clean rutile TiO2(110), ordered monolayer of the carboxylic acid C3H6O2 (R-COOH → RCOO* + H*, R = ethyl, H* on a surface anion), molecular coverage 2.61 nm⁻², 1 per periodic cell
functional: BEEF-vdW on rev-vdW-DF2 geometries
remark: not checked against measurements; sensitive to the slab's thickness
per-molecule reaction energy ΔEr (from the uncoated surface and gaseous reactant, ΔEr < 0 favorable): -1.35 eV

elementary step Al(C2H5)2F* → Al(C2H5)F* + C2H5* on RuAl(110) with mixed Al/Ru termination
functional: r2SCAN+rVV10//rev-vdW-DF2
remark: this method puts whole depositions too far uphill; the slab's lower magnetic state isn't used
energy change of the surface reaction, each species adsorbed on its own: -0.49 eV

amorphous InGaZnO4 generated with a cooling rate of 270 K/ps, In atom (neighbours O at 2.05, 2.10, 2.21, 2.25 and 2.26 Å; nearest metal Ga at 3.01 Å; 4.67 Å from the defect) at an O vacancy holding one H (charge 0; as H on metal; the missing O was bonded to 1 In and 3 Zn; nearest metals Zn at 1.9 Å, Zn at 2.1 Å, Zn at 2.3 Å, In at 2.5 Å and Ga at 3.7 Å)
functional: LAK on r2SCAN geometries
remark: not checked against measurements; a learned potential made the glass; the structure isn't a minimum in HSE06; the isotropic part lacks core polarization; this form is never the stable one in HSE06
¹¹⁵In hyperfine tensor average (Axx + Ayy + Azz)/3: 172 MHz
principal hyperfine parameter Aii of ¹¹⁵In (smallest in magnitude): 159 MHz
middle eigenvalue of the In-115 hyperfine matrix (ordered by magnitude): 162 MHz
principal ¹¹⁵In hyperfine coupling constant of greatest magnitude: 196 MHz

loss of SiH3 from adsorbed Si3H8, giving SiH3SiH2* and SiH3*, on Si-terminated NiSi2(111) already carrying 5.2 CH2CHCH2 per nm², slab area 1.15 × 10⁻¹⁴ cm² per cell
functional: harmonic transition-state theory on rev-vdW-DF2
remark: this method missed its lab check on clean surfaces' barriers; the surface itself rearranges; the layer has a lower arrangement that the search missed; the search may have missed a lower arrangement of the layer; no saddle, and the path may rise further
log10 of the forward rate coefficient in s⁻¹ at 200 °C: -16.0
log10 of the forward rate coefficient in s⁻¹ at 300 °C: -10.6
log10 of the forward rate coefficient in s⁻¹ at 400 °C: -6.8